First-principles data

formula & space group & method & volumetric mass density [g/cm^3] & formation energy ΔE$_{cp}$ relative to the most competing phases [meV/atom] \\
\hline
Pb8BeMn8O11(BO3)7 & P1 & r2SCAN+U & 6.45 & 12 \\